Computed values

Calculations on a wurtzite-type Al0.67Sc0.33N(0001) capacitor with Ti-terminated TiN(111) electrodes at zero bias (8 cation planes thick, ordered alloy with zigzag chains of the minority cation, rock-salt TiN strained to the film, abrupt single-domain model, Ru replacing the metal in the electrode's first plane at the top interface, P pointing away from the top interface) with TASK on r2SCAN+rVV10 geometries (remark: not checked against measurements; the electrode is strained by up to 5.6%; an electrode reconstructed) yield a ΔΦBn at the top interface vs. the unmodified interface of 1.12 eV.